Simulation summary

Within DFT (PBEsol), Sn3Ge3Se2S2Te2 (space group Cm, no. 8) is found to have an energy of mixing from Sn3Ge3Se4Te2 and Sn3Ge3S4Te2 in the Cm structure of -0.881 meV/atom.